DFT results

In8As7P (F-43m, No. 216), C_{As} defect, at (0, 0, 0), Wyckoff 4a
functional: DFT-HSE06
trap level E_t − E_v (0/-1): 0.03 eV
trap depth E_c − E_t (0/-1): 0.51 eV

zinc-blende gallium monoarsenide (F-43m, No. 216), Te_{As}–Se_{As}
functional: DFT-r2SCAN
remark: the host may rearrange around Se_As–Te_As(0); at or just beyond a band edge in HSE06
trap level E_t − E_v (+2/0): 1.13 eV

tetragonal perovskite strontium tin oxide, La_{Sr} defect
functional: DFT-HSE06
trap level E_t − E_v (+1/0): 3.47 eV
trap depth E_c − E_t (+1/0): 0.01 eV

sapphire (aluminum(III) oxide), V_{Al} defect
functional: DFT-HSE06
remark: the host may rearrange around v_Al(+1); v_Al can rearrange into a lower defect
trap level E_t − E_v (+1/0): 1.10 eV
trap depth E_c − E_t (+1/0): 7.01 eV